compound	space group	case	functional	remark	result
InGaS2	C2/c	-	r²SCAN+SOC	-	hole effective mass mh* harmonically averaged over directions 0.637 m_e
In7GaSe5S3	Pm	-	r²SCAN+rVV10	-	hole effective mass mh* harmonically averaged over directions 0.276 m_e
InAlS2	C2	-	PBEsol	-	hole effective mass mh* harmonically averaged over directions 1.185 m_e; G_VRH 8.12 GPa; Young's modulus (Voigt–Reuss–Hill average) 18.42 GPa; Poisson's ratio νH in the Hill approximation 0.135; vL (polycrystal) 2.397 km s⁻¹
RbCaF3	P4/mbm	-	PBEsol	doubtful	hole effective mass mh* harmonically averaged over directions 4.178 m_e
Ir2I5Br	Cm	-	rVV10	doubtful	hole effective mass mh* harmonically averaged over directions 1.891 m_e
Mg2Zn8Se2Te5S3	Pm	-	PBEsol+D3(BJ)	-	hole effective mass mh* harmonically averaged over directions 0.291 m_e
Zn6S2Te3Se	P1	-	PBEsol	-	hole effective mass mh* harmonically averaged over directions 0.257 m_e; energy relative to the composition-weighted average of Zn3SSe2 and Zn3STe2 in their Cc forms 6.759 meV/atom
KRb2Tl3I6	C2/m	-	HSE06	doubtful	hole effective mass mh* harmonically averaged over directions 1.302 m_e
La4Ti2N4TeS3	Amm2	-	PBEsol	doubtful: the gap is so narrow that the bands may be inverted	hole effective mass mh* harmonically averaged over directions 0.509 m_e
Ba4TeSe3	Im-3m	-	r²SCAN	-	hole effective mass mh* harmonically averaged over directions 0.345 m_e
Rb2SnBr5Cl	I4mm	-	PBEsol	doubtful	hole effective mass mh* harmonically averaged over directions 1.044 m_e
SiSbSe3	R-3	-	HSE06+D3(BJ)	-	hole effective mass mh* harmonically averaged over directions 0.370 m_e
Li4Si2TeSe4S	Cm	-	PBEsol	-	hole effective mass mh* harmonically averaged over directions 1.226 m_e; G_VRH 12.23 GPa; Young's modulus (Voigt–Reuss–Hill average) 32.37 GPa; largest normal-mode wavenumber at the simulation cell's Brillouin-zone center 462.5 cm⁻¹; energy relative to the composition-weighted average of Li2SiSe2S and Li2SiTeSe2 in their Cmc21 forms 10.67 meV/atom; Poisson's ratio νH in the Hill approximation 0.323
Ga2Al3PSb4	C2	-	LAK	-	hole effective mass mh* harmonically averaged over directions 0.184 m_e
AlInGa3P5	Cm	-	optB88-vdW	-	hole effective mass mh* harmonically averaged over directions 0.221 m_e
NaSnBr3	Cmc21	sheet, 1 layer	rVV10	-	hole effective mass mh* harmonically averaged over directions 1.014 m_e
ScVO4	P2/c	-	r²SCAN	doubtful	hole effective mass mh* harmonically averaged over directions 1.451 m_e
Ag2GeTe3	Cmc21	-	r²SCAN+D3(BJ)-ATM	-	hole effective mass mh* harmonically averaged over directions 0.260 m_e
W2OsTe4	P-1	-	HSE06	-	hole effective mass mh* harmonically averaged over directions 0.467 m_e
PbCuF4	C2/m	-	optPBE-vdW	doubtful	hole effective mass mh* harmonically averaged over directions 2.006 m_e
BaAl4O7	P63/m	-	LDA	doubtful	hole effective mass mh* harmonically averaged over directions 3.526 m_e
Al3GaP2As2	P-1	-	HSE06	-	hole effective mass mh* harmonically averaged over directions 0.212 m_e; energy relative to the composition-weighted average of Ga2PAs and Al2PAs in their P21/m forms -5.192 meV/atom
RbKSb2S4	C2	-	PBEsol	-	hole effective mass mh* harmonically averaged over directions 1.104 m_e; G_VRH 8.11 GPa; Young's modulus (Voigt–Reuss–Hill average) 20.88 GPa; Poisson's ratio νH in the Hill approximation 0.288; vL (polycrystal) 2.834 km s⁻¹
Bi2SeO6	Ccce	-	SCAN+rVV10	doubtful	hole effective mass mh* harmonically averaged over directions 1.632 m_e